Computed values

| Compound | Space group | System | Method | Remark | Result |
|---|---|---|---|---|---|
| CrFeV2 | Fm-3m | lattice fixed to that of V2MoFe | r2SCAN | doubtful | Debye temperature from elastic wave velocities 517.3 K |
| Co6Nb4Ta3 | R-3m | - | r2SCAN | - | density of electronic states g(E) within roughly 0.4 eV on either side of the Fermi level 0.974 states/eV per atom |
| Co2FeGe | P4/mmm | -1.6% (001) biaxial strain | r2SCAN | - | density of electronic states g(E) within roughly 0.2 eV on either side of the Fermi level 0.319 states/eV per atom; ⟨vF⟩ 5.278 10⁵ m/s; spin polarization near the Fermi level 10.54 %; maximum local spin moment 2.994 μB |
| CoMgMnPt | F-43m | - | PBEsol | doubtful | density of electronic states g(E) within roughly 0.4 eV on either side of the Fermi level 0.744 states/eV per atom; spin polarization near the Fermi level 26.41 % |